DFT results

- CoPt3 [Pm-3m]: r2SCAN (remark: doubtful: the run may have ended in a false, metastable or unconverged electronic or spin state) lattice constant a 3.863 Å, density 18.55 g/cm³, mean distance to the nearest neighbour 2.732 Å, shortest distance from Co to its first shell of neighbours 2.732 Å, longest distance from Co to its first shell of neighbours 2.732 Å [lab value: a = 3.831 Å (Cu3Au (L1_2) type, ordered at 700 C)]
- CsLaSi2O6 [P4/mmm, no. 123]: rSCAN mean electron mass 0.27 electron masses
- Cd3Mg3S2Te4 [P3m1]: HSE06 calculated smallest direct gap 1.271 eV
- LiBSe2 [I-42d]: r2SCAN energy of formation -0.68 eV per atom
- AgSbF4 [P4/mmm]: RS-DDH calculated band gap 4.00 eV
- Ga2Al2NP3 [Cm]: TASK hole mass (harmonic mean over directions) 0.307 m_e
- CsICl6 [R-3, no. 148], biaxially strained by -4.5% in the (0001) plane: HSE06 (remark: doubtful: two programs disagree under PBEsol) reflectance at 589 nm 14.28 %
- Pt7Ni5 [Pmm2, no. 25], biaxially strained by +1% in the (010) plane: PBEsol net moment 0.45 μB per atom
- ZrNbF6 [Fm-3m]: r2SCAN (remark: doubtful: a missing or small moment may come from starting with too little spin, or none) calculated band gap 0.00 eV
- Ir7Sb [Fm-3m, no. 225], lattice fixed to that of Pt7Sb: LDA density of states within about 0.2 eV of the Fermi level 0.853 states/eV per atom
- ZnS2C2O6F6 [R-3]: r2SCAN+D3(BJ) volume 12.4 Å³ per atom
- Ti2Ta2Se7Te [Pm, no. 6], biaxially strained by -2% in the (001) plane: r2SCAN+D3(BJ) longest distance from Ta to its first shell of neighbours 2.595 Å, strain normal to the (001) plane 1.110 %
- Sr4Pd2Au [R3m, no. 160], R3m configuration, 75% heteroatomic pairs: PBEsol density of states within about 0.4 eV of the Fermi level 0.545 states/eV per atom, energy relative to the R-3m order with 100% unlike pairs -4.347 meV/atom
- Pd6NiAg [P4/mmm, no. 123]: MACE-MPA-0 (machine-learned potential) (remark: without LO-TO splitting) top optical phonon 198 cm⁻¹
- CsVCl6 [F-43m, no. 216]: LDA energy of formation -1.75 eV per atom
- TiPd6Ge6 [P6/mmm]: PBEsol+SOC density of states within about 0.4 eV of the Fermi level 0.566 states/eV per atom, largest spin moment on one atom 0.668 μB, largest orbital moment on one atom, in size 0.039 μB
- MgZn4SeTe4 [R3m]: PET-OMat-S+D3(BJ) (machine-learned potential) elastic constant C44 15.11 GPa, Poisson's ratio (Hill average) 0.323, longitudinal speed of sound in a polycrystal 3.720 km/s, transverse speed of sound in a polycrystal 1.903 km/s, elastic Debye temperature 209.2 K
- TiGeO4 [I4_1/amd, no. 141], lattice fixed to that of ZrGeO4: DD-r2SCANH calculated smallest direct gap 4.117 eV
- LiCoCl3 [Cmc2_1, no. 36], spin-polarized, FM: LDA largest spin moment on one atom 2.316 μB
- NbTeSe [P-3m1]: HSE06+D3(BJ) energy of formation -0.70 eV per atom
- W2Ru3Ni [Cm, no. 8], biaxially strained by +1.2% in the (100) plane: r2SCAN volume 14.1 Å³ per atom
- Sn4GeSiC2 [Pm, no. 6], uniaxial strain ε = +1.5% along [100]: SevenNet-l3i5 (machine-learned potential) volume 24.3 Å³ per atom
- ScTiRh2 [P4/mmm]: r2SCAN-L calculated band gap 0.00 eV
- Pb2Cd6Se4Te3S [Fmm2]: PET-OMat-S (machine-learned potential) volume 34.2 Å³ per atom